1. ZrSiO4 (I41/amd), La on Zr's site next to a vacancy of O, charge 0, spin 1/2, about Cs symmetry, nucleus: Si with 3 O at 1.61 to 1.62 Å, with the most spin: DD-PBE0 on HSE06 geometries (remark: this charge is never the stable one; the isotropic part lacks core polarization) A_iso(²⁹Si) -525 MHz, axial component b of the ²⁹Si hyperfine tensor (A∥ = a + 2b) -43.0 MHz
2. gas-phase ligand-exchange reaction HfH(CH3O)3 + AlH3 → HfH2(CH3O)2 + AlH2(CH3O): CCSD(T)//ωB97X-D3(BJ) (remark: not checked against measurements; the saddle lies below the separated products; its basis overbinds saddles with such heavy atoms, so the barrier is probably too low) enthalpy of activation at 298 K (singlet pathway, from separated reactants) -52.4 kJ mol⁻¹
3. amorphous In-Ga-O with In:Ga = 3:1, O atom (bonded to 3 In and 1 Ga; 3.09 Å from the defect) at an O vacancy holding one H (charge +1; as H on metal; the missing O was bonded to 3 In and 1 Ga; nearest metals In at 2.1 Å, In at 2.1 Å, Ga at 2.4 Å, In at 2.6 Å and In at 3.6 Å): HSE06 on r2SCAN geometries (remark: such values missed their lab check; a learned potential made the glass) ¹⁷O quadrupole coupling constant (C_Q) 2.83 MHz
4. (V_N + H) near the interface of GaN(0001) with overlying Al2SiO5, 1.5 Å into the GaN from interface 1, the Ga face, (0001), of GaN against Al2SiO5: TASK (remark: one site in one model; a metastable level in HSE06; the passivant doesn't stay bonded at the defect; includes a wider rearrangement of the stack; its depth differs with its charge; the same calculation in HSE06 missed its lab check) +4/+3 trap level above the GaN valence band edge 2.52 eV, +3/+2 trap level above the GaN valence band edge 0.46 eV, +2/+1 trap level above the GaN valence band edge 2.70 eV
5. porous methylated silica glass (SiCOH) containing two CH3 groups per three Si (modeled by Si27C18O45H54), reaction Si-CH3 + HBr → Si-Br + CH4 of one molecule with one Si-CH3 bond, at one 1.84 Å bond picked for a low product, with the attacked Si bonded to 3 O and 1 C, and the leaving C to 3 H and 1 Si at angles of 110°, 111° and 111° to the bond: r2SCAN on r2SCAN+rVV10 geometries (remark: the same calculation in r2SCAN+rVV10 missed its lab check on reaction energies; the glass is a bond-switching model) E_products − E_reactants (free molecule and empty glass as reactants, byproduct removed to the gas phase) -1.04 eV
6. amorphous In-Ga-Zn oxide (In:Ga:Zn = 2:1:1), O atom (bonded to 2 In and 2 Zn; 2.09 Å from the defect) at interstitial H (charge -1; as a hydroxyl; nearest metals Ga at 2.2 Å, Zn at 2.3 Å, In at 2.4 Å, In at 3.0 Å and In at 3.0 Å): r2SCAN (remark: not checked against measurements; a learned potential made the glass; it may ionize in a larger cell; metals trap two of the electrons, and in HSE06 such forms are almost never as stable as charge +1; without the cell's charged background, about 0.2 eV higher per unit of positive charge; with the core hole its sign may differ) O 1s binding energy shift in the initial-state approximation, relative to the O mean in the pristine film -0.62 eV, initial-state O 1s core-level binding energy shift relative to the same atom in the defect-free structure -0.17 eV
7. gaseous MoCl4(NCMe), name: (acetonitrile)tetrachloromolybdenum: B2GP-PLYP-D3(BJ)//ωB97X-D3(BJ) (remark: not checked against measurements; the ion may have a lower form) electron affinity E(optimized neutral) − E(optimized anion) 2.33 eV
8. elementary step SiHCl3* → SiHCl2* + Cl* on the F-precovered (10.1 per nm²) Si-terminated RhSi(011) surface of MnP type, axes b < a < c, 1.58 nm² cell: optB88-vdW//rev-vdW-DF2 (remark: the same calculation in rev-vdW-DF2 missed its lab check on clean surfaces' barriers; the layer has a lower arrangement that the search missed; the surface itself rearranges; counts from the reactant's rearranged layer; the top may be too high, as its layer is in a higher form than the reactant's; may include a further rebuilding of the surface; the clean surface's value is doubtful; it binds differently on the clean surface) ETS(covered) − ETS(clean), both relative to the gas phase 1.77 eV
9. O-doped AlN (P63mc, 6.25% of N sites substituted, 3.0×10²¹ cm⁻³), periodic array of neutral dopants, at the undoped r2SCAN lattice: r2SCAN (remark: the same calculation in HSE06 missed its lab check) [m_opt(SOC) − m_opt(no SOC)]/m_opt(no SOC) for the rigid-band pristine host with the same number of electrons 0.0 %
10. fluorinated m-HfO2(001) with 7.6 bridging F/nm², C atom (in C2H5O; bonded to 3 H and C) of reacted Si(OEt)4 (split into C6H15O3Si (on Hf and O) and C2H5O (on Hf)), coverage 0.95 per nm²: HSE06 ΔSCF on r2SCAN+rVV10 geometries (remark: its lab check passed, but had no case like this; one of several forms of this termination; the surface is metastable, as it has a lower form; other products may be lower) C 1s binding energy (referenced to the vacuum level of the adsorbate-free surface, calibrated to one measured line) 290.20 eV
11. monoclinic ZrO2 (P21/c), F on O's site next to Nb on Zr's site, charge +1, spin 1/2, on the O site with 3 Zr at a mean 2.09 Å, about C1 symmetry, nucleus: Zr with 7 O at 2.05 to 2.26 Å, 3.4 Å from the atom with the most spin: r2SCAN on HSE06 geometries (remark: hardly checked against measurements for such a metal; the isotropic part lacks core polarization; in a test radical the isotropic part was over 25% off the all-electron value) Zr-91 spin-dipolar hyperfine constant A_dip (A∥ = A_iso + 2A_dip) -0.54 MHz
12. pristine Cu(111), N atom (bonded to 2 C and As; one of 2 alike) of intact adsorbed As(NMe2)3, coverage 1.14 per nm²: r2SCAN on r2SCAN+rVV10 geometries ground-state QTAIM charge of N -1.28 e, initial-state ΔBE(N 1s) range across like atoms (max − min) 0.06 eV
13. bare (110) surface of RuO2, ordered monolayer of the sulfonic acid C6H6O3S (R-SO3H → RSO3* + H*, R = phenyl, H* on a surface anion), 3.4 molecules per nm², 2 per cell: optB88-vdW on rev-vdW-DF2 geometries (remark: not checked against measurements; r2SCAN+rVV10's magnetism here may be an artefact; noisy by about 0.05 eV) bare-substrate work function 5.75 eV
14. surface step MoF6* + H* → MoF5* + HF* on the Mo/Si-terminated (110) surface of tetragonal MoSi2: r2SCAN+rVV10//rev-vdW-DF2 (remark: this method puts whole depositions too far uphill) reaction energy relative to isolated adsorbed species, without coadsorbate interactions -0.66 eV
15. alpha-Al2O3 (R-3c), C_O, net spin 1 μB at charge -1 and 0 μB at charge -2, in a metastable form at charge -1: HSE06 (remark: such barriers missed their lab check, and real ones can be far lower) Eb,n (classical, CC diagram, q = -1 before capture) 1.12 eV, electron capture barrier from Marcus theory (initial charge state -1) 1.11 eV, Eb (Marcus), hole capture, q = -2 1.39 eV
16. reaction H2* + Cl* → HCl* + H* on Al-terminated γ-TiAl(110) precovered with 11.0 Cl per nm², 1.37 nm² cell: harmonic transition-state theory on rev-vdW-DF2 (remark: this method missed its lab check on clean surfaces' barriers; the surface itself rearranges; the layer rearranges into a lower form than its reference; the layer has a lower arrangement that the search missed; the barrier may be too high, as the path starts above the reactants' lowest state; may include a further rebuilding of the surface; the layer is metastable) log10(kf/s⁻¹) at 200 °C, per site at unit coverages -21.5, log10(kf/s⁻¹) at 300 °C, per site at unit coverages -16.1, log10(kf/s⁻¹) at 400 °C, per site at unit coverages -12.3
17. otherwise H-passivated (110) surface of Si, band of the rock of CH3 bonded to Si (2 modes per cell) at the reacting site after the step SiH3CH3(g) → SiH3* + CH3* (at two bonded surface atoms (bare Si and bare Si)), 1.3 nm² cell: PBEsol (remark: the product may have lower forms) mean harmonic wavenumber weighted by IR intensity 746 cm^-1
18. the reaction CH3CH2C* → CH3CHC* + H* on Si-terminated HfSi(210) (axes b < c < a): r2SCAN+rVV10//rev-vdW-DF2 (remark: not checked against measurements) reaction energy relative to isolated adsorbed species, without coadsorbate interactions 0.18 eV
19. gaseous Ga(C5Me5), name: (pentamethylcyclopentadienyl)gallium: G0W0@ωB97X-D3(BJ)//ωB97X-D3(BJ) (remark: not checked against measurements) negative of the energy of occupied level 8 relative to vacuum, counted from the highest, degenerate levels grouped 14.5 eV, negative of the energy of occupied level 9 relative to vacuum, counted from the highest, degenerate levels grouped 14.6 eV, negative of the energy of occupied level 10 relative to vacuum, counted from the highest, degenerate levels grouped 15.2 eV, negative of the energy of occupied level 11 relative to vacuum, counted from the highest, degenerate levels grouped 15.3 eV, negative of the energy of occupied level 12 relative to vacuum, counted from the highest, degenerate levels grouped 16.8 eV, negative of the energy of occupied level 13 relative to vacuum, counted from the highest, degenerate levels grouped 19.8 eV
20. AuAl (P21/m), O at a vacancy of Au near Au on Al's site, replacing one 2e Al atom whose nearest neighbor is Au at 2.61 Å, cell with β = 92°: RPBE (remark: not checked against measurements; may depend on the cell's size) formation energy relative to that of interstitial O next to a vacancy of Al, vacancy on the 2e Al site whose nearest neighbor is Au at 2.61 Å -1.16 eV
21. SiIOC(CH3)(CHC(CH3)(O)) adsorbed on Sc/Si-terminated ScSi(010) (axes c < a < b): rev-vdW-DF2 (remark: some starts fell apart, so it may be short-lived) longest C–O bond in the adsorbed species 1.46 Å, intramolecular O–Si bond length of the adsorbed species 1.72 Å, intramolecular Si–I bond length of the adsorbed species 2.80 Å
22. tetragonal SrTiO3, Mg_Ti-H_i complex, charge 0, spin 1/2, about C1 symmetry, nucleus: Sr with 12 O at 2.61 to 2.92 Å, 2.81 Å from the atom with the most spin: DD-PBE0 on HSE06 geometries (remark: this charge is never the stable one; some of the distortion may be the host's own) nuclear quadrupole coupling constant of ⁸⁷Sr 15.0 MHz, ∫(ρ↑ − ρ↓) dV over the atom's Voronoi cell -0.002 electrons
23. interstitial Cl near the a-Al2O3/a-InGaZnO4 interface, 0.9 Å into the amorphous InGaZnO4 from interface 1, bonded to 1 Ga + 1 Zn at charge +1, bonded to 1 Ga + 1 Zn at charge -1: TASK (remark: one site in one model; one charge is only metastable; the glass itself may hold the carrier; includes a wider rearrangement of the stack; the defect moves or rebonds away from this site; not converged with the cell's size; the same calculation in HSE06 missed its lab check) E(0/-1) − EV, with EV of amorphous InGaZnO4 -0.31 eV
24. MgAl2O4 (Fd-3m), spinel structure, in shear on (111) along [11-2], other stresses relaxed: r2SCAN (remark: on a k-mesh that may miss the band edges) calculated band gap at 0% shear strain 6.23 eV, calculated band gap at 1.4% shear strain 6.21 eV, calculated band gap at 3.5% shear strain 6.19 eV, calculated band gap at 7% shear strain 6.14 eV, calculated band gap at 10.5% shear strain 6.10 eV, calculated band gap at 14% shear strain 6.05 eV